* bare Cu(111) vs. methylated amorphous SiO2 standing in for SiOCH, σ(Si-CH3) = 2.8 nm⁻², σ(OH) = 1.4 nm⁻², initial uptake of RuO4 after the inhibitor (dimethylamino)dimethyl(octyl)silane (100 Pa; a layer with a one-molecule gap in each cell wherever it stays, which leaves SiOCH with none), precursor partial pressure 10 Pa: transition-state theory on r²SCAN+rVV10 (no better than guessing on published processes) (remark: this method missed its lab check on sticking probabilities; first steps on ideal surfaces, not a film's selectivity; one patch of a glass that a learned potential made; the slab may have a lower form; this approach missed its lab check on selectivity; uptake on Cu(111) may be too high; uptake on SiOCH may be too low) log10 of the uptake rate on Cu(111) over that on SiOCH (150 °C) 13.2, log10 of the uptake rate on Cu(111) over that on SiOCH (250 °C) 11.5, log10 of the uptake rate on Cu(111) over that on SiOCH (350 °C) 10.2